First-principles data

[r²SCAN] SrAu6Si [R-3m], (11-20) surface, 10.1 Å film: average nearest-neighbor distance = 2.566 Å, height difference between the highest and lowest nuclei in the film = 9.333 Å, minimum distance between any two atoms = 2.360 Å
[r2SCAN+rVV10] trigonal RaPbTeO₆ [P312]: electron effective mass = 0.41 m_e